Calculated properties

- HfNbO₈V₂ in C2/m, spin-paired calculation: GGA-PBE energy relative to the ferromagnetically initialized configuration 349.2 meV per V atom